Computed values

* amorphous HfO2 sandwiched between TaN(001) electrodes with 4.8 additional O atoms/nm², Ta atom (bonded to 6 N at 2.16 to 2.37 Å and 2 Ta at 2.75 to 2.78 Å; 4.3 Å into the electrode from the electrode's outer plane) in a stack: DFT-r2SCAN (remark: one small model of the interface; the stack has a lower, rebuilt form) ground-state net Bader charge on the tantalum atom 1.71 e